Calculated properties

Q: What does DFT-LDA give for trigonal Al2 B1 N2 Sb1 (space group No. 156)?
A: The D(E) averaged from about 0.4 eV below to about 0.4 eV above E_F is 0.116 states/eV per atom.

Task: estimate the GGA-PBEsol result for ilmenite-type LiNbO3 (space group R-3) (+5.4% shear strain between [1-100] and [0001]).
Answer: strain energy 2.055 meV atom⁻¹ and stress in shear 1.064 GPa

Q: What does GGA-PBEsol give for rhombohedral intermetallic Ag3Cu3Sn2 (space group No. 160) (at 4.5 GPa)?
A: The D(E) averaged from about 0.2 eV below to about 0.2 eV above E_F is 0.214 states/eV per atom.

Q: What does rev-vdW-DF2 give for trigonal Ce2 Cl2 Ge1 (space group No. 164) (at 6 GPa)?
A: The volume strain ε_V is -13.09 %.